Computed values

Crystal  Symmetry  System  Functional  Average surface energy [J/m²]  Average tensile surface stress (τ$_{11}$ + τ$_{22}$)/2 [N/m]
Cu2MnAlSe4  I-4  (101) surface, ending in Se over Mn, Se and Al and, on the other side, ending in Cu over Se  r²SCAN  0.52  0.1